Within HSE12, the neutral O vacancy (site 3 of 6) in GaZn$_{3}$ScO$_{6}$ (R3m) (33-atom cell) is found to have a theoretical max. energy gap near E$_{F}$ of 2.087 eV and a theoretical ε(lowest unoccupied) − ε(highest occupied) of 2.087 eV.
Within PBEsol0, the neutral S vacancy (next to 2 Ba and 4 Sr) in Sr$_{3}$BaS$_{4}$ (Cmmm) (48-atom cell) (remark: doubtful) is found to have a theoretical max. energy gap near E$_{F}$ of 2.987 eV and a net spin magnetisation per cell of 0.001 μ_B.
Within r²SCAN+D3(BJ), the neutral Au vacancy (site 1 of 2) in AuAsS$_{4}$ (P$\bar{1}$) (36-atom cell) is found to have a theoretical max. energy gap near E$_{F}$ of 0.580 eV and a theoretical ε(lowest unoccupied) − ε(highest occupied) of 0.578 eV.
The neutral Mg vacancy in Zn$_{2}$CdMgO$_{4}$ (Pmm2) (32-atom cell) was studied in HSE06 hybrid DFT, where its theoretical max. energy gap near E$_{F}$ equals 1.250 eV, its net spin magnetisation per cell equals 2 μ_B and its maximum atom-resolved spin moment equals 0.644 μ_B.
Na incorporated on the Li sublattice in LiCl$_{2}$ (P$\bar{1}$) (1 in 8) was studied in vdW-DF-cx, where its theoretical max. energy gap near E$_{F}$ equals 2.705 eV and its theoretical ε(lowest unoccupied) − ε(highest occupied) equals 2.705 eV.
Cd incorporated on the Ag sublattice in AgK$_{2}$Sb (Cmcm) (1 in 8) was studied in HSE06 hybrid DFT, where its theoretical max. energy gap near E$_{F}$ equals 1.296 eV and its theoretical ε(lowest unoccupied) − ε(highest occupied) equals 0.000 eV.
Within DSH, a neutral S interstitial in Sr$_{3}$SSe$_{2}$ (P$\bar{3}$m1) (24-atom cell) is found to have a theoretical max. energy gap near E$_{F}$ of 3.977 eV and a theoretical ε(lowest unoccupied) − ε(highest occupied) of 3.977 eV.
Within GGA-PBEsol, a neutral S-on-Te antisite (site 1 of 5) in Zn$_{6}$STe$_{5}$ (Pm) (24-atom cell) is found to have a theoretical max. energy gap near E$_{F}$ of 0.701 eV and a theoretical ε(lowest unoccupied) − ε(highest occupied) of 0.701 eV.
Within HSE06 hybrid DFT, an Al atom occupying a Ti lattice site in BaTiN2 (P4/nmm) (1-in-8 replacement) is found to have a theoretical max. energy gap near E$_{F}$ of 1.816 eV and a theoretical ε(lowest unoccupied) − ε(highest occupied) of 0.000 eV.
S incorporated on the Se sublattice (site 2 of 2) in MgSe (Pmmn) (4.17% S) was studied in r²SCAN0, where its theoretical max. energy gap near E$_{F}$ equals 4.644 eV and its theoretical ε(lowest unoccupied) − ε(highest occupied) equals 4.644 eV. In experiments on undoped MgSe (zincblende, F-43m), the band gap is 4.0 eV.
Within HSE06+D3(BJ), N substituting for O (site 3 of 6) in CdSn3Zn2O6 (Pm) (1 in 12) is found to have a theoretical max. energy gap near E$_{F}$ of 0.466 eV and a theoretical ε(lowest unoccupied) − ε(highest occupied) of 0.000 eV.
Within r2SCAN meta-GGA, Cd substituting for Mg (site 1 of 3) in Mg2ZnO3 (Cmmm) (1 in 16) is found to have a theoretical max. energy gap near E$_{F}$ of 2.741 eV and a theoretical ε(lowest unoccupied) − ε(highest occupied) of 2.741 eV.
Within HSE06 hybrid DFT, I incorporated on the Te sublattice (site 2 of 2) in Zn$_{7}$S$_{5}$Te$_{2}$ (Cm) (25% I) is found to have a theoretical max. energy gap near E$_{F}$ of 1.920 eV and a theoretical ε(lowest unoccupied) − ε(highest occupied) of 0.000 eV.
Pd incorporated on the Ag sublattice in AgNCO (P2$_{1}$/m) (1 in 8) was studied in HSE06 hybrid DFT (remark: doubtful), where its theoretical max. energy gap near E$_{F}$ equals 2.097 eV.
N substituting for O (site 3 of 3) in Gd2Ge2O7 (C2/m) (1 in 21) was studied in DD-RSH-CAM (remark: doubtful), where its theoretical max. energy gap near E$_{F}$ equals 5.008 eV.
Within DFT-LDA, Tl incorporated on the In sublattice (site 1 of 2) in Al$_{2}$Ga$_{3}$In$_{2}$P$_{7}$ (R3m) (25% Tl) is found to have a theoretical max. energy gap near E$_{F}$ of 0.654 eV and a theoretical ε(lowest unoccupied) − ε(highest occupied) of 0.654 eV.